When I4/mmm XeF2(211) on P3221 SiO2(01-11), fit 2 is calculated with r2SCAN+rVV10, the shortest nearest-neighbour distance across the interface is 1.58 Å.
We ran r2SCAN+rVV10 on hexagonal Zr(10$\bar{1}$1)/cubic BAs(110) and found that its shortest nearest-neighbour distance across the interface is 2.31 Å and its interface dipole is -0.981 eV.